Computed values

At the r²SCAN level, the Zn<sub>i</sub><sup>×</sup> defect in Cd<sub>2</sub>Zn<sub>3</sub>S<sub>2</sub>Se<sub>3</sub> (Imm2) (30-atom cell) shows a maximum host-atom displacement of 0.351 Å.
At the r²SCAN level, the Sc<sub>4</sub>RhCu<sub>2</sub>Ga(10-10) surface (R-3m) (4.0 Å film) shows a surface energy γ of 1.57 J/m^2.